Computed values

PBEsol predicts that the (110) face of TlCsClI (space group P4mm) (6.8 Å thick) has a theoretical E_g^dir of 3.251 eV. In experiments on Sb2Se3 (Pnma), the electron affinity is 4.15 eV. r2SCAN+D3(BJ) predicts that a two-dimensional (2D) nanosheet of diantimony triselenide (space group Pnma) (2 monolayers) has an E_vac − E_CBM of 4.15 eV. PBE predicts that the (112̄0) face of Cd₂SSe (space group R3̄m) (4.0 Å thick) has a theoretical energy band gap of 1.07 eV. PBEsol gives a thin (001)-oriented layer of indium orthotantalate (ca. 8 Å thick, outermost oxygen exchanged for selenium) a theoretical E_g^dir of 0.846 eV.